DFT results

At the r2SCAN + SOC level, cubic perovskite AgMgF$_3$ shows a SOC-induced valence-band spin splitting of 0.00 meV, a valence-band spin-splitting coefficient α of 0.00 eV Å, a magnitude of the conduction-band spin splitting of 0.00 meV and a spin-splitting coefficient α$_{CB}$ of 0.00 eV Å.

At the r2SCAN level, Ca$_3$Fe$_4$P$_4$ in I$\bar{4}$3m shows a heat of formation of -0.77 eV per atom.